First-principles data

| Compound | Space group | Functional | Minimum optical phonon frequency ω_min at the Γ point (imaginary modes negative) [cm-1] |
|---|---|---|---|
| BaFe2SnO6 | R3 | SevenNet-0 (machine-learned potential) | 106.8 |